DFT results

Within SOGGA, the Nb-Mn-Fe compound NbMnFe [Imma, no. 74] (remark: doubtful: it includes the strain energy of another functional's geometry) is found to have a formation energy of -0.20 eV per atom.

ZrGe [P63/mmc] was studied in RPA@r2SCAN, where its formation energy equals -0.61 eV per atom.

Within rev-vdW-DF2, HfSnS₂Se₂ [P3̄m1, no. 164] is found to have a formation energy of -0.97 eV per atom.

Cd₂Hg₂SeTe₃ [P1, no. 1] was studied in PET-OMat-S (machine-learned potential), where its formation energy equals -0.32 eV per atom.